First-principles data

- GaAlAsSb [P3m1]: HSE06@PBE computed Eg 0.9 eV
- Zr8Mo4CN3 [P-3m1]: PET-OMAD-S (machine-learned potential) lowest optical-branch frequency at the BZ center (negative for an imaginary mode) -73.88 cm⁻¹
- AgCoAs2O7 [P21]: PBE+U formation energy per atom -1.4 eV atom⁻¹
- HfTiSe4 [Pmmn], at a pressure of 5 GPa: CHGNet 0.3.0 (machine-learned potential) volume 22 Å^3/atom
- orthorhombic ZnSiN2 [Pna21], under biaxial strain of -0.5% in the (001) plane: r2SCAN meta-GGA hole effective mass mh* harmonically averaged over directions 1.210 m0, strain energy 0.919 meV atom⁻¹, average of the two in-plane principal stresses (tension taken as positive) -2.437 GPa
- MoReS4, sheet, biaxial strain ε∥ = +1%: LDA (VWN) density of states N(E) averaged over approximately EF ± 0.2 eV 0.588 states/eV per atom
- AlIn3 [Pm-3m]: DFT (PBEsol) computed Eg 0.0 eV
- ZrMoO5 [Pm]: DFT-LDA (remark: doubtful) effective mass of electrons 0.75 m0
- AsTaO4 [Cmmm]: DFT (PBE) computed smallest direct gap 1.056 eV
- Ga5AlN6 [P31m], under biaxial strain of +1.5% in the (0001) plane: DFT (PBEsol) strain energy 6.447 meV atom⁻¹, average of the two in-plane principal stresses (tension taken as positive) 6.141 GPa
- SmSbTe [P4/nmm], +1.5% shear deformation between [110] and [001]: HSE06 hybrid DFT computed Eg 0.0 eV
- Hf4S7Se [P3m1]: PBE+D3(BJ) C13 7.94 GPa, C33 42.34 GPa, C44 12.00 GPa, polycrystalline Poisson's ratio ν (Hill average) 0.208